DFT results

Q: What does HSE06 on r²SCAN geometries give for an In atom (neighbours O at 2.07, 2.07, 2.16, 2.29 and 2.29 Å; nearest metal Ga at 3.01 Å; 2.13 Å from the defect) at an O vacancy (charge +1; the missing O was bonded to 2 In and 1 Ga; nearest metals Ga at 1.8 Å, In at 2.1 Å, In at 2.7 Å, In at 2.9 Å and In at 3.7 Å) in indium gallium oxide (amorphous, 3 In per 1 Ga) (remark: a learned potential made the glass; this form is never the stable one in HSE06)?
A: The net s spin on the atom (in its PAW sphere) is 0.013 electrons, the net p spin on the atom (in its PAW sphere) is 0.018 electrons and the net d spin on the atom (in its PAW sphere) is 0.013 electrons.

Task: estimate the ωB97M-V//r²SCAN+rVV10 result for the reaction O-H* + SiMe3(NMe2) → O-SiMe3* + HNMe2 (SiMe3(NMe2) = (dimethylamino)trimethylsilane) on aminated (001) surface of monoclinic HfO2 with bridging NH2 and OH densities of 3.8 and 3.8 nm⁻², respectively (A = 1.06 nm² per cell) (remark: not checked against measurements; the slab has a lower form).
Answer: reaction energy (from the separated reactants to the adsorbed products) -0.13 eV, reaction energy (from the separated reactants to the separated products) 0.30 eV and desorption energy of the gaseous product 0.44 eV

Q: What does PBEsol ΔSCF on r²SCAN+rVV10 geometries give for a C atom (in C9H21HfO3; bonded to H, O and 2 C; one of 3 alike) of the adsorbed product of the step O-H* + Hf(OiPr)4 → O-Hf(OiPr)3* + iPrOH on α-cristobalite SiO2(101) slab with single (Q3) silanols at a coverage of 4.9 nm⁻² (surface coverage 0.61 nm⁻²) (remark: not checked against measurements; the product may have lower forms)?
A: The core-level C 1s binding-energy shift (relative to C bonded to H, O and 2 C in gaseous Hf(OiPr)4) is 0.09 eV.

Task: estimate the ωB97M-V//ωB97X-D3(BJ) result for the gas-phase EI fragmentation pathway CF3CO + e⁻ → CF2CO + F⁺ + 2e⁻ (parent molecule: trifluoroacetyl radical) (remark: not checked against measurements).
Answer: thermochemical threshold energy at 0 K 21.26 eV

Task: estimate the r²SCAN+rVV10 result for pseudomorphic Al on Rh(110) (3 monolayers) (remark: the slab's magnetism may be an artefact).
Answer: work function 4.31 eV, shortest distance from the first layer to substrate Rh 2.52 Å, Bader charge per atom of the first layer 1.81 e and magnitude of the top layer's Hirshfeld spin moment per atom 0.00 μB

Task: estimate the GGA-PBEsol result for a homoepitaxial Mo adatom at a close-packed step of Mo(110), Ru solute atoms sitting in every other site of the step edge (remark: the same calculation in r2SCAN+rVV10 missed its lab check on metal adatoms; the added element's arrangement is assumed).
Answer: adsorption energy at the step's foot, from the free atom (negative if bound) -6.496 eV

Q: What does LDA on r²SCAN+rVV10 geometries give for an MFM capacitor at V = 0 (film: Pca21 Hf0.5Zr0.5O2 (001), both electrodes: W (110)) (8 cation planes thick, ordered alloy, bcc W strained to fit the film, abrupt single-domain model, polarization counted from cubic fluorite, with 1/2 O removed and 1/2 F added for each outermost cation at its top interface, polarized toward the top interface) (remark: not checked against measurements; includes any change in the interface's reconstruction)?
A: The energy change from the stoichiometric interface (relative to O2 and F2 at 0 K, uncorrected) is 0.47 eV per O replaced.

Task: estimate the r²SCAN result for the 11 non-hydroxyl O atoms (those within 4 Å of the defect) at interstitial H (charge +1; as a hydroxyl; nearest metals Ga at 2.4 Å, Ga at 2.4 Å, Ga at 2.9 Å, Ga at 3.1 Å and Ga at 3.7 Å) in amorphous Ga-Zn oxide (Ga:Zn = 1:1) (remark: not checked against measurements; a learned potential made the glass; without the cell's charged background, about 0.2 eV higher per unit of positive charge).
Answer: mean initial-state O 1s binding-energy shift (relative to the same atoms without the defect) 0.09 eV